Calculations on PbSnBeSe3 [P21/m] with DFT-PBEsol yield a volume of 25.8 Å³/atom. Calculations on AlB<sub>4</sub>N<sub>5</sub> [#119] (under biaxial strain of -1.5% in the (100) plane) with TASK yield a computed smallest direct gap of 4.539 eV. Calculations on O<sub>2</sub>Si [#141] with DFT-r2SCAN yield an energy relative to the C2/m structure of 15.79 meV/atom. Calculations on AgGa<sub>3</sub>PdRhY<sub>3</sub> [#174] (+1.5% [11-20] uniaxial strain) with v2-sregTM yield a computed band gap of 0.00 eV. Calculations on Mg<sub>2</sub>N<sub>4</sub>SiSn [#121] (under 1.5 GPa pressure) with TPSS yield a hole mass (harmonic mean over directions) of 1.355 m_e. With PET-OMat-S (machine-learned potential), we obtain for CCsN [#160] a bulk modulus of 15 GPa. Calculations on GeNb<sub>2</sub>Ti [#63] with DFT-r2SCAN yield an energy of formation of -0.30 eV/atom. With HSEsol, we obtain for HfMn<sub>2</sub>Zn<sub>3</sub> [#123] (remark: not the ground state) a density of states within about 0.2 eV of the Fermi level of 0.388 states/eV per atom, a spin polarisation near the Fermi level of -6.11 % and a largest spin moment on one atom of 4.289 μB. With DFT (LDA), we obtain for IrNb<sub>2</sub>O<sub>8</sub>Ru [#44] (under biaxial strain of +1.5% in the (001) plane) a density of states within about 0.4 eV of the Fermi level of 0.345 states/eV per atom, a spin polarisation near the Fermi level of -8.52 %, a largest spin moment on one atom of 0.321 μB, an energy relative to the unstrained cell of 6.194 meV/atom and a mean in-plane stress, positive in tension of 6.221 GPa. Calculations on PtS2Cl6 [P-1] (at 4 GPa) with B3PW91 yield a computed band gap of 3.31 eV. With DFT-r2SCAN, we obtain for Co<sub>2</sub>RuSi<sub>2</sub> [#160] (in the unit cell of Co<sub>2</sub>NiSi<sub>2</sub>) a net moment of 0.30 μB/atom. With SevenNet-l3i5 (machine-learned potential), we obtain for Cr<sub>3</sub>Ga<sub>4</sub>Mn<sub>4</sub>Mo<sub>4</sub>W [#215] a volume of 13.3 Å³/atom. With optPBE-vdW, we obtain for Ga<sub>2</sub>Mg<sub>2</sub>O<sub>2</sub>Se<sub>3</sub> [#164] an elastic constant C44 of 9.67 GPa and a Poisson's ratio (Hill average) of 0.354. Calculations on cubic GaN (-0.8% [110] uniaxial strain) with GLLB-SC yield a hole mass (harmonic mean over directions) of 0.422 m_e. Experimentally, unstrained GaN (wurtzite, P63mc) has a hole mass of 0.8 m_e (approximate). Calculations on MnIr2Al3 [P4/mmm] (-3.6% biaxial strain in the (110) plane, other dimensions held) with MACE-MPA-0 (machine-learned potential) yield an energy relative to the unstrained cell of 55.43 meV/atom and a mean in-plane stress, positive in tension of -21.94 GPa. Calculations on HfTiAg3 [P4mm] (on the lattice of HfTiCu3) with PBEsol+DMFT yield a largest lasting moment of a d shell in the paramagnet of 0.440 μB, a largest instantaneous moment of a d shell of 1.723 μB and a mass enhancement of the quasiparticles of 1.312.